Compound & Space group & Case & Method & Average volume per atom [Å³/atom] \\
\hline
W3MoS4Te4 & P3m1 & -2% biaxial strain in the (0001) plane & rVV10 & 21.6 \\
ordered In$_{0.6}$Al$_{0.4}$P$_{0.2}$Sb$_{0.8}$ & R3m, #160 & (0001)-plane biaxial strain: +3% & GAM & 34.4 \\